| crystal | space group | system | theory | formation energy E_f [eV] |
|---|---|---|---|---|
| W2MoSi6 | Fmmm, no. 69 | neutral Si vacancy (next to 1 Mo, 5 Si and 4 W), supercell size: 27 atoms, reference: pure elements | PBEsol | 3.06 |